formula; space group; case; method; remark; result; experiment
Hf2WAl2Ga; C2/m; -; MACE-MPA-0 (machine-learned potential); -; mean atomic volume 17.1 Å³/atom; -
ferroelectric lithium niobate; -; -; AM05; -; "calculated largest spacing between adjacent energy levels near the Fermi level 3.552 eV; calculated HOMO-LUMO gap 3.552 eV"; band gap 4.0 eV (approximate value)
Ta4Mo; I4/mmm; (1 0 1) facet, film thickness 9.5 Å; DFT-LDA; -; WF 3.36 eV; -
HfMoGe; Pnma; (100) surface, 7.0 Å film; HSE12s; -; calculated band-gap energy 0.00 eV; -
Nb2CrW2; C2/m; -; MACE-MPA-0 (machine-learned potential); -; formation energy 0.01 eV/atom; -
Ga4Se3S; C2/m; neutral selenium on the gallium site (Se_Ga) (site 4 of 4), 32-atom simulation cell; r2SCAN+D3(BJ); -; "mean outward displacement of first-shell atoms from the defect site 0.228 angstrom; largest host-atom relaxation distance 0.869 angstrom"; -
iridium monoboride; P4/nmm; (1 0 0) facet, film thickness 8.5 Å; r²SCAN; -; γ_surf 2.42 J m-2; -
La2Rh3Zn; P63/mmc; (10-10) facet, film thickness 9.6 Å; HSE; -; electronic density of states near the Fermi level (within about 0.2 eV) 0.538 states/eV per atom; -
Ti3TaCoAl5; P4mm; -; r2SCAN+rVV10; doubtful: it includes the strain energy of another functional's geometry; formation energy -0.43 eV/atom; -
NbRhNi2; Pmmn; -; GGA-PBEsol; -; electronic density of states near the Fermi level (within about 0.2 eV) 0.474 states/eV per atom; -
Th2S2SeH2; R-3m; isolated sheet, 1 ML; HSE06+D3(BJ); -; conduction-band effective mass 0.53 mₑ; -
Pt3NiAl5; P3m1; Fe substituting for Al (site 4 of 5), 1 in 20; MS-PBEl; -; "electronic density of states near the Fermi level (within about 0.4 eV) 0.532 states/eV per atom; spin polarization ratio near the Fermi energy 1.43 %; total spin moment m_s of the cell 3.006 μB; max. atomic spin moment m_s 3.129 μB"; -
HfSHBr; -; Nb substituting for Hf in a sheet, 1 in 9; TASK; -; "total spin moment m_s of the cell 1 μB; max. atomic spin moment m_s 0.799 μB"; -
Ti2VGe2; P4/mbm; (1 0 1) facet, film thickness 6.2 Å; r²SCAN; -; γ_surf 2.21 J m-2; -
Ga4BNP4; Cm; (0 1 0) facet, film thickness 7.2 Å; OFR2; -; EA 3.97 eV; -
Cu3Si; C2/m; In substituting for Si, 1 in 8; HSE; -; electronic density of states near the Fermi level (within about 0.4 eV) 0.243 states/eV per atom; -
VRh2; Pnma; (1 0 0) facet, film thickness 10.3 Å; r2SCAN+SOC; -; calculated band-gap energy 0.00 eV; -
rubidium superoxide; -; (100) slab, thickness ~10 Å, K replacing the outermost Rb atoms; r²SCAN; -; WF 4.27 eV; -
gadolinium disulfide; P21/c; (0 0 1) facet, film thickness 15.5 Å; HSE; -; valence band maximum below the vacuum level 5.38 eV; -
MnFeAl12; Amm2; neutral aluminum vacancy defect (Vac_Al) (next to 9 Al, 1 Fe and 1 Mn), 28-atom simulation cell, with respect to the elemental phases; r²SCAN; -; formation enthalpy 1.62 eV; -
LaRhNiSnSb; P4/nmm; -; SevenNet-l3i5 (machine-learned potential); -; "elastic stiffness c44 33.95 GPa; ν_H 0.375; polycrystalline longitudinal elastic wave velocity v_l 4.147 km/s; speed of sound (shear waves, polycrystal) 1.853 km/s; Debye temperature from elastic constants 225.4 K"; -
Cs2Li2ThSe4; C2/m; neutral selenium vacancy defect (Vac_Se) (4-fold site), 27-atom simulation cell; r²SCAN; -; "total spin moment m_s of the cell 0.000 μB; max. atomic spin moment m_s 0.010 μB"; -
trigonal silver fulminate (AgNCO); R-3; -; HSE; -; "calculated largest spacing between adjacent energy levels near the Fermi level 4.233 eV; calculated HOMO-LUMO gap 4.233 eV"; -
ScTa2Ga4; I4/mmm; (1 0 1) facet, film thickness 12.6 Å; r2SCAN-L; -; WF 4.47 eV; -